| Crystal | Space group | Theory | Computed band gap Eg [eV] |
|---|---|---|---|
| delafossite silver nickel oxide | #166 | hybrid DFT (HSE06) | 0.00 |